First-principles data

When a (0001)-oriented surface of Sc2Nb2AlC2Cl (No. 194) is calculated with RPBE, the H adsorption energy (RPBE) is -1.11 eV.
We ran RPBE on a (0001)-oriented surface of LiMgPtGa (No. 164) (slab: large) and found that its H adsorption energy (RPBE) is -0.14 eV, its ΔE_ads(CH3) at the RPBE level is 1.12 eV and its RPBE-calculated ΔE_ads(H) − ΔE_ads(CH3) is -1.27 eV.
We ran RPBE on a (101)-oriented surface of CoRhGe2 (No. 31) (remark: relaxed again to a volume 9% larger than its try's) and found that its H adsorption energy (RPBE) is -0.30 eV, its S adsorption energy (RPBE) is -0.92 eV and its RPBE adsorption energy difference E_ads(H) − E_ads(S) is 0.62 eV.
We ran RPBE on the (111) surface of Mg4NiRh6As6 (I-4m2) and found that its H adsorption energy (RPBE) is -0.26 eV, its ΔE_ads(CH3) at the RPBE level is 0.77 eV and its RPBE-calculated ΔE_ads(H) − ΔE_ads(CH3) is -1.04 eV.
We ran RPBE on a (101)-oriented surface of CoNiGe2 (No. 31) and found that its H adsorption energy (RPBE) is -0.17 eV.
We ran RPBE on a (100)-oriented surface of Ni2Zn3Sn (No. 227) (remark: relaxed again to a volume 9% larger than its try's) and found that its H adsorption energy (RPBE) is -0.34 eV.
We ran RPBE on a (0001)-oriented surface of Ba2RhGa (No. 160) and found that its H adsorption energy (RPBE) is -0.35 eV, its ΔE_ads(CH3) at the RPBE level is 0.46 eV and its RPBE-calculated ΔE_ads(H) − ΔE_ads(CH3) is -0.81 eV.
We ran RPBE on a (10-10)-oriented surface of ScHfTi2N4 (No. 194) and found that its H adsorption energy (RPBE) is -0.75 eV.
When the (01-11) surface of NiCuZn2Sb (P3m1) is calculated with RPBE (remark: relaxed again to a volume 9% larger than its try's), the H adsorption energy (RPBE) is 0.13 eV.
When the (113) surface of Ti2Co9Al (P4/mmm) is calculated with RPBE, the H adsorption energy (RPBE) is -0.68 eV, the N adsorption energy (RPBE) is -1.08 eV and the RPBE adsorption energy difference E_ads(H) − E_ads(N) is 0.40 eV.
We ran RPBE on the (10-1) surface of Ca2La2CuSb4S12 (P1) and found that its H adsorption energy (RPBE) is -0.76 eV, its ΔE_ads(OH) at the RPBE level is -0.02 eV and its RPBE-calculated ΔE_ads(H) − ΔE_ads(OH) is -0.74 eV.
When a (0001)-oriented surface of HfNiPd2 (No. 194) (slab: large) is calculated with RPBE, the H adsorption energy (RPBE) is -0.49 eV, the ΔE_ads(CO) at the RPBE level is -0.92 eV and the RPBE-calculated ΔE_ads(H) − ΔE_ads(CO) is 0.44 eV.
When Pt5Ga2 (No. 72) is calculated with RPBE, the H adsorption energy (RPBE) is -0.36 eV, the ΔE_ads(OH) at the RPBE level is 0.39 eV and the RPBE-calculated ΔE_ads(H) − ΔE_ads(OH) is -0.76 eV.
When a (110)-oriented surface of FeCoAs4 (No. 10) (slab: large) is calculated with RPBE, the H adsorption energy (RPBE) is -0.05 eV, the Cl adsorption energy (RPBE) is -0.32 eV and the RPBE adsorption energy difference E_ads(H) − E_ads(Cl) is 0.26 eV.
When a (010)-oriented surface of MoGa2 (No. 63) is calculated with RPBE, the H adsorption energy (RPBE) is -0.14 eV.
We ran RPBE on a (0001)-oriented surface of Ba5Al5Sn (No. 187) and found that its H adsorption energy (RPBE) is -0.13 eV.